monoclinic HfO2 (space group P21/c), Cd on Hf's site, net spin 1 μB at charge -1 and 0 μB at charge -2 by hybrid DFT (HSE06) (remark: one charge is never the lowest (negative U); the carrier changes its orbital on the way; such barriers missed their lab check, and real ones can be far lower) => electron capture barrier E_b (classical, CCD, initial charge state q = -1) 1.67 eV
GaN, V_N-V_Ga complex, spin magnetic moments of 2 and 1 μB in charge states +2 and +1, respectively by HISS (remark: from an extrapolated curve; such barriers missed their lab check, and real ones can be far lower) => electron capture barrier E_b (classical, CCD, initial charge state q = +2) 1.42 eV, ΔE_b for hole capture, q = +1 (classical, from potential energy curves along the configuration coordinate) 0.11 eV
InGaZnO4 (space group P2/m, monoclinic), V_O center, ordered cation arrangement, at the O site with 3 In and 1 Zn nearest neighbours, mean distance 2.12 Å, net magnetization 0 μB in charge state +2 and 1 μB in charge state +1, metastable structure in charge state +2 by DD-r2SCAN (remark: one charge is never the lowest (negative U); such barriers missed their lab check, and real ones can be far lower) => ΔE_b for hole capture, q = +1 (classical, from potential energy curves along the configuration coordinate) 1.35 eV
Si, V_Si-V_Si complex, spin magnetic moments of 1 and 0 μB in charge states +1 and 0, respectively by hybrid DFT (HSE06) (remark: may be a broken-symmetry spin state; such barriers missed their lab check, and real ones can be far lower) => ΔE_b for hole capture, q = 0 (classical, from potential energy curves along the configuration coordinate) 0.13 eV, hole capture barrier from Marcus theory (initial charge state 0) 0.01 eV